| Crystal | Space group | Functional | Remark | Energy of mixing from SiGe and SnGe in the P63mc structure [meV/atom] |
|---|---|---|---|---|
| orthorhombic Sn₂SiGe₃ | Cmc2₁ | PW91 | doubtful: it includes the strain energy of another functional's geometry | 9.41 |